Computed values

| crystal | case | theory | shortest Mo-Mo distance within the cluster [Å] | shortest distance to a surface O atom [Å] | net Bader charge on the cluster [e] | net Hirshfeld spin moment on the cluster [μB] | adhesion energy against the free cluster frozen in this shape (positive if bound) [eV] |
|---|---|---|---|---|---|---|---|
| supported Mo_2 cluster on bare MgO(100) | most stable isomer lying flat on the surface | r²SCAN+rVV10 | 2.02 | 2.39 | -0.07 | 0.0 | 1.56 |